{"formula": "Br loss from WBr5* to give WBr4* and Br* on the Si-terminated (112) facet of tetragonal-phase WSi2 already covered by 5.6 Br adatoms per nm²", "case": "1.24 nm² cell", "xc": "optB88-vdW//rev-vdW-DF2", "remark": "the same calculation in rev-vdW-DF2 missed its lab check on clean surfaces' barriers; the layer has a lower arrangement that the search missed; the surface itself rearranges; the layer rearranges into a lower form than its reference; it binds differently on the clean surface", "TS energy shift, covered minus clean surface, gas-referenced [eV]": 4.17}
{"formula": "reaction Ru(chd)(CO)3* → Ru(CO)3* + chd* on Ru(10-15) precovered with 5.9 NH per nm²", "case": "1.69 nm² cell, chd: 1,3-cyclohexadiene", "xc": "rev-vdW-DF2", "remark": "this method missed its lab check on clean surfaces' barriers; the layer rearranges into a higher form than its reference, and a lower one may exist; the search may have missed a lower arrangement of the layer; the clean surface was searched harder than the layer; DFT didn't follow the whole path; it binds differently on the clean surface; the clean surface's value is doubtful", "TS energy shift, covered minus clean surface, gas-referenced [eV]": 1.96}